Simulation summary

Task: estimate the PBEsol on HSE06 geometries result for interstitial Ir in 4H-SiC (P63mc) (4H polytype, charge 0, spin 1/2, about C1 symmetry, nucleus: Si with 4 C at 1.80 to 1.89 Å, 5.38 Å from the atom with the most spin).
Answer: atomic spin population (Voronoi partitioning) 0.007 electrons

Task: estimate the PBEsol on HSE06 geometries result for substitutional Mg on the Zr site paired with substitutional Y on the Zr site in monoclinic ZrO₂ (P2₁/c) (charge 0, spin 1/2, about C1 symmetry, nucleus: Zr with 7 O at 2.06 to 2.32 Å, 2.32 Å from the atom with the most spin).
Answer: atomic spin population (Voronoi partitioning) -0.004 electrons

Task: estimate the r2SCAN on HSE06 geometries result for a substitutional Te atom paired with a substitutional Zn atom in Si (charge +1, spin 1/2, about Cs symmetry, nucleus: Si with 1 Zn at 2.32 Å and 3 Si at 2.34 Å, 4.04 Å from the atom with the most spin) (remark: probably depends on the cell's size).
Answer: atomic spin population (Voronoi partitioning) 0.006 electrons

Task: estimate the PBEsol on HSE06 geometries result for substitutional Al on the Hf site paired with substitutional W on the Hf site in monoclinic HfO₂ (charge -1, spin 1, about C1 symmetry, nucleus: Al with 6 O at 1.85 to 2.12 Å, part of the defect, 3.35 Å from the atom with the most spin).
Answer: atomic spin population (Voronoi partitioning) 0.011 electrons

Task: estimate the DD-PBE0 on HSE06 geometries result for a Ga-on-As antisite defect paired with substitutional Si on the As site in GaAs (charge +1, spin 1, about Cs symmetry, nucleus: Ga with 3 As at 2.43 to 2.46 Å and 1 Ga at 2.58 Å, 2.58 Å from the atom with the most spin) (remark: the ground state is unsure).
Answer: atomic spin population (Voronoi partitioning) 0.131 electrons

Q: What does PBEsol on HSE06 geometries give for substitutional F on the O site paired with substitutional La on the Zr site in ZrHfO₄ (Pc) (polar orthorhombic phase, Hf and Zr in alternate (001) planes, charge -1, spin 1/2, on the O site with 1 Hf and 2 Zr at a mean 2.11 Å, about C1 symmetry, nucleus: Hf with 7 O at 2.06 to 2.23 Å, 3.38 Å from the atom with the most spin) (remark: this charge is never the stable one)?
A: The atomic spin population (Voronoi partitioning) is 0.028 electrons.

Q: What does r2SCAN on HSE06 geometries give for N on O's site next to N on O's site in hexagonal La2O3 (P-3m1) (charge +2, spin 1, on the O site with 6 La at a mean 2.73 Å and the O site with 4 La at a mean 2.39 Å, about Cs symmetry, nucleus: O with 4 La at 2.36 to 2.42 Å, 3.15 Å from the atom with the most spin, mean of 2 alike)?
A: The atomic spin population (Voronoi partitioning) is 0.016 electrons.